Computed values

| Compound | Space group | Case | Method | Remark | Result |
|---|---|---|---|---|---|
| Co4NiSi10 | I4/mmm | - | v2-sregTM | - | DOS near E_F (about ±0.4 eV) 0.293 states/eV per atom |
| Y3Ag2Si4 | C2/m | substitutional Ge on the Si site (next to 2 Ag and 1 Si), 1 in 12 | DFT (r2SCAN) | - | DOS near E_F (about ±0.4 eV) 0.341 states/eV per atom |
| HfZrCo2Zn | Imm2 | - | DFT (r2SCAN) | - | DOS near E_F (about ±0.4 eV) 0.818 states/eV per atom; mixing enthalpy with respect to Immm Hf2Co2Zn and Immm Zr2Co2Zn 2.131 meV atom⁻¹ |
| VCo2Ga3 | P4/mmm | neutral vanadium-on-Co antisite, 24-atom cell | DFT (r2SCAN) | doubtful | DOS near E_F (about ±0.4 eV) 0.498 states/eV per atom; spin polarisation of the electronic states near the Fermi level 5.09 %; cell spin magnetic moment 7.19 μ_B; largest local magnetic moment (spin contribution) 1.793 μ_B |
| Co2Cu2Ni3 | P-1 | - | hybrid DFT (HSE06) | - | DOS near E_F (about ±0.4 eV) 0.287 states/eV per atom; spin polarisation of the electronic states near the Fermi level -29.55 %; largest local magnetic moment (spin contribution) 2.072 μ_B |
| ordered Ta0.5Nb0.5VO3 | R3 | substitutional W on the Ta site, 1 in 4 | DFT (r2SCAN) | - | DOS near E_F (about ±0.4 eV) 0.233 states/eV per atom; spin polarisation of the electronic states near the Fermi level -54.16 %; cell spin magnetic moment 15 μ_B; largest local magnetic moment (spin contribution) 2.136 μ_B |
| SrRh4Si3 | P4/mmm | neutral Sr interstitial, 32-atom cell | rev-vdW-DF2 | - | DOS near E_F (about ±0.4 eV) 0.409 states/eV per atom |
| Mg7Y3Ru | P63/mmc | substitutional Ta on the Y site, 1 in 12 | hybrid DFT (HSE06) | - | DOS near E_F (about ±0.4 eV) 0.522 states/eV per atom |
| Hf5PtZn4 | P4/mmm | substitutional In on the Zn site (next to 8 Hf, 1 Pt and 5 Zn), 1 in 16 | DFT (r2SCAN) | - | DOS near E_F (about ±0.4 eV) 0.543 states/eV per atom |
| PrNiZn | P-62m | - | HSE12s | doubtful: it relaxed to a cell whose proportions differ from the given one's by over 8% | DOS near E_F (about ±0.4 eV) 0.555 states/eV per atom; spin polarisation of the electronic states near the Fermi level 2.30 %; largest local magnetic moment (spin contribution) 2.056 μ_B |
| HfTa3V4C8 | Pm | substitutional W on the vanadium site (site 2 of 4), 1 in 8 | r²SCAN+SOC | - | DOS near E_F (about ±0.4 eV) 0.402 states/eV per atom |
| Hf3Si | I4/mmm | - | revTPSS | - | DOS near E_F (about ±0.4 eV) 0.844 states/eV per atom |
| zinc-blende CoN | - | - | DFT (LDA) | - | DOS near E_F (about ±0.4 eV) 0.681 states/eV per atom |
| Sn4Sb3Te | Cmmm | neutral Sb vacancy defect (site 1 of 2), 32-atom cell | DFT (PBEsol) | - | DOS near E_F (about ±0.4 eV) 0.484 states/eV per atom |
| Y2PdCu3Ga4 | P-4m2 | neutral Ga vacancy defect (site 3 of 3), 30-atom cell | DFT (PBEsol) | - | DOS near E_F (about ±0.4 eV) 0.504 states/eV per atom |
| GeSbTe3 | P21/m | - | r²SCAN+rVV10 | - | DOS near E_F (about ±0.4 eV) 0.475 states/eV per atom |
| MoSi2-type Cr2Al | - | substitutional Na on the Cr site, 1 in 18 | DFT (r2SCAN) | - | DOS near E_F (about ±0.4 eV) 0.714 states/eV per atom |
| CdSn2S3 | Imm2 | neutral S vacancy (4-fold site), 30-atom cell | rVV10 | - | DOS near E_F (about ±0.4 eV) 0.045 states/eV per atom |
| YMn6Ge6 | P6/mmm | substitutional As on the Ge site (site 2 of 3), 16.7% As | DFT (PBEsol) | - | DOS near E_F (about ±0.4 eV) 0.589 states/eV per atom; spin polarisation of the electronic states near the Fermi level -0.79 %; cell spin magnetic moment 10.95 μ_B; largest local magnetic moment (spin contribution) 1.940 μ_B |
| Ca4CuGa | I422 | neutral Ga vacancy defect, 24-atom cell | AM05 | - | DOS near E_F (about ±0.4 eV) 0.870 states/eV per atom |
| Ag2Te2S | C2/m | - | DFT (r2SCAN) | - | DOS near E_F (about ±0.4 eV) 0.387 states/eV per atom |
| Mg6Si2N | Fm-3m | Sn substituting for Mg, 1 in 48 | optPBE-vdW | - | DOS near E_F (about ±0.4 eV) 0.317 states/eV per atom |
| Pd7ZnSb2As2 | I4/mmm | - | DFT (r2SCAN) | - | DOS near E_F (about ±0.4 eV) 0.426 states/eV per atom |
| Pt5PdGe2Si | Cm | - | rev-vdW-DF2 | - | DOS near E_F (about ±0.4 eV) 0.224 states/eV per atom |